{"compound": "ordered Zr0.5Ti0.5O2", "space_group": "C2, no. 5", "system": "under biaxial strain of -1.5% in the (001) plane", "method": "G0W0+BSE", "binding energy of the lowest Q = 0 exciton [eV]": 0.488, "spectral position of the lowest-energy bright exciton [eV]": 3.997, "refractive index at λ = 589 nm from the Bethe–Salpeter equation": 2.337, "experimental value": "Zr0.5Ti0.5O2 (Pbcn): refractive index = 2.2 (film, at 500 nm)"}
{"compound": "Y-Ti-Al compound YTi2Al9", "space_group": "P-3m1, no. 164", "method": "PET-OMAD-S (machine-learned potential)", "G_VRH [GPa]": 60.36, "Young's modulus (Voigt–Reuss–Hill average) [GPa]": 148.1, "largest normal-mode wavenumber at the simulation cell's Brillouin-zone center [cm^-1]": 354.6, "energy relative to the composition-weighted average of YAl3 and TiAl3 in their Pm-3m forms [meV per atom]": 22.05, "Poisson's ratio (Voigt–Reuss–Hill average)": 0.226, "polycrystalline longitudinal elastic wave velocity vl [km s⁻¹]": 6.900}
{"compound": "Al4NAs3", "space_group": "Amm2, no. 38", "system": "under biaxial strain of +2% in the (010) plane", "method": "DFT (PBEsol)", "average volume per atom [Å³/atom]": 19.6}
{"compound": "WPt", "space_group": "P4/nmm", "method": "hybrid DFT (HSE06)", "θD from elastic constants [K]": 297.6}